formula & space group & case & functional & remark & result \\
\hline
ScSbSeTe$_{2}$ & C2/m, no. 12 & - & r2SCAN-L & - & near-Fermi-level density of states (DOS, window half-width ≈ 0.4 eV) 0.198 states/eV per atom \\
WV2O6 & P42/mnm & Sn substituting for V, 1 in 8 & LDA & - & near-Fermi-level density of states (DOS, window half-width ≈ 0.4 eV) 0.536 states/eV per atom; spin polarisation in the vicinity of the Fermi level 53.64 %; total spin magnetic moment of the cell 14.15 μB; largest local spin magnetic moment μ$_{spin}$ 1.732 μB \\
Pt$_{2}$Cu & P3m1, no. 156 & palladium incorporated on the platinum sublattice (Pd$_{Pt}$) (site 1 of 4), 1/24 substitution & SOGGA11 & - & near-Fermi-level density of states (DOS, window half-width ≈ 0.4 eV) 0.860 states/eV per atom \\
TiHf2NbO8 & Cmmm & - & PBEsol & doubtful: the moment doesn't fit the electron count, so bands are partly filled on this k-mesh & near-Fermi-level density of states (DOS, window half-width ≈ 0.4 eV) 0.441 states/eV per atom; spin polarisation in the vicinity of the Fermi level 39.37 %; largest local spin magnetic moment μ$_{spin}$ 0.361 μB \\
K$_{2}$IrO$_{4}$ & C2/m, no. 12 & neutral iridium monovacancy (V$_{Ir}$), supercell of 28 atoms & OFR2 & - & near-Fermi-level density of states (DOS, window half-width ≈ 0.4 eV) 0.443 states/eV per atom; spin polarisation in the vicinity of the Fermi level 48.68 %; total spin magnetic moment of the cell 0.998 μB \\
Ni$_{8}$Ge$_{3}$Si & Imm2, no. 44 & neutral nickel monovacancy (V$_{Ni}$) (site 2 of 5), supercell of 36 atoms & OFR2 & - & near-Fermi-level density of states (DOS, window half-width ≈ 0.4 eV) 0.555 states/eV per atom \\
Hf$_{2}$NbS$_{3}$Te$_{3}$ & P3m1, no. 156 & neutral hafnium monovacancy (V$_{Hf}$) (next to 6 S), supercell of 36 atoms & HSE12 & - & near-Fermi-level density of states (DOS, window half-width ≈ 0.4 eV) 0.448 states/eV per atom \\
Sr$_{2}$SnGe$_{2}$ & P4/mbm, no. 127 & neutral germanium monovacancy (V$_{Ge}$), supercell of 30 atoms & HISS & - & near-Fermi-level density of states (DOS, window half-width ≈ 0.4 eV) 0.339 states/eV per atom \\
LaSnSe & P4/nmm, no. 129 & - & mBEEF & - & near-Fermi-level density of states (DOS, window half-width ≈ 0.4 eV) 0.429 states/eV per atom \\
Y$_{2}$IrRh$_{3}$Ge$_{4}$ & C222, no. 21 & bismuth incorporated on the germanium sublattice (Bi$_{Ge}$) (next to 1 Ge and 4 Rh), 1/12 substitution & HSEsol & - & near-Fermi-level density of states (DOS, window half-width ≈ 0.4 eV) 0.312 states/eV per atom \\
2H-tantalum(IV) selenide & P6$_{3}$/mmc, no. 194 & - & HSE06+D3(BJ) & - & near-Fermi-level density of states (DOS, window half-width ≈ 0.4 eV) 0.535 states/eV per atom \\
Ta2Pt9Al & P4/mmm & Ti substituting for Ta, 1 in 4 & WC & - & near-Fermi-level density of states (DOS, window half-width ≈ 0.4 eV) 0.593 states/eV per atom \\
Ba$_{3}$Fe$_{2}$O$_{5}$Te & P4/mmm, no. 123 & phosphorus incorporated on the oxygen sublattice (P$_{O}$) (site 2 of 2), 1/15 substitution & r2SCAN & not the ground state; doubtful: the cells may differ in a second way, such as a distortion that only some of them made, so their differences needn't come from the stated change & near-Fermi-level density of states (DOS, window half-width ≈ 0.4 eV) 0.229 states/eV per atom; spin polarisation in the vicinity of the Fermi level -41.86 % \\
AlB2-type YB2 & P6/mmm & - & SCAN & - & near-Fermi-level density of states (DOS, window half-width ≈ 0.4 eV) 0.285 states/eV per atom \\
Mn4PAs3 & Pm & - & HSE12s & - & near-Fermi-level density of states (DOS, window half-width ≈ 0.4 eV) 0.364 states/eV per atom; spin polarisation in the vicinity of the Fermi level -11.83 %; largest local spin magnetic moment μ$_{spin}$ 3.703 μB \\
ZrMoS$_{4}$ & P$\bar{3}$m1, no. 164 & nitrogen incorporated on the sulfur sublattice (N$_{S}$) (site 4 of 4), 1/32 substitution & LDA & - & near-Fermi-level density of states (DOS, window half-width ≈ 0.4 eV) 0.232 states/eV per atom \\